First-principles data

Within r²SCAN+rVV10, TaN (101̄0) [P6̄m2] with an In (101) [I4/mmm] overlayer, lattice match 4 is found to have an ideal work of separation of 1.21 J m-2, a shortest distance across the interface of 2.32 Å and a contact potential difference (CPD) of -1.46 eV. Within r²SCAN+rVV10, SrTiO₃ (100) [Pm3̄m] with a SrHCl (001) [P4/nmm] overlayer, lattice match 4 is found to have an ideal work of separation of 0.306 J m-2, a shortest distance across the interface of 2.89 Å and an interfacial dipole shift of -0.161 eV.